Simulation summary

Task: estimate the r²SCAN+rVV10 result for one H2 molecule in Zr2Al2O7 with an amorphous structure (at one cell's bottleneck, in a ring of 3 Al, 2 Zr and 5 O atoms, centred 1.17 Å from the nearest atom of the undisturbed glass, closest contact H to O 1.74 Å, at the transition state) (remark: a learned potential made the glass; bonds of the glass change; for the intact gas, which may also react with the glass; a lower path may be missing).
Answer: harmonic wavenumber of the guest with the glass held still (highest mode) 4070 cm-1, harmonic wavenumber of the guest with the glass held still (2nd highest mode) 1340 cm-1, harmonic wavenumber of the guest with the glass held still (3rd highest mode) 1060 cm-1, harmonic wavenumber of the guest with the glass held still (4th highest mode) 750 cm-1 and harmonic wavenumber of the guest with the glass held still (5th highest mode) 500 cm-1